DFT results

- the aqueous cleavage of the Si-N bond of Si(NH2)2-NH in the ring Si(NH2)2NH(SiH2NH) (a cluster model of silicon nitride) by water (helped by H3PO4), 3 further explicit waters, etchant at 1 mol/L, associative path: ωB97M-V/SMD//B3LYP-D4 (remark: this method missed its lab check) ΔE_el(TS4, H transfer) vs. separated reactants -130.6 kJ/mol, ΔE_elec of adduct IM4 relative to the isolated reactants -161.3 kJ/mol, electronic energy of transition state 5 (H transfer) vs. separated reactants -151.3 kJ/mol, electronic energy of the sixth intermediate relative to the separated reactants (adduct) -160.8 kJ/mol
- Nb4N3 in I4/mmm, Re migration by the vacancy mechanism, on Nb's site, paired with a vacancy of Nb, rich limits set by the pure elements or spontaneous vacancies, ignoring other compounds: PBEsol on r2SCAN geometries (remark: the same calculation in r2SCAN missed its lab check; diffusion in real samples may be far faster) activation energy of diffusion with equilibrium vacancies, Nb-rich 5.67 eV, activation energy of diffusion with equilibrium vacancies, N-rich 3.63 eV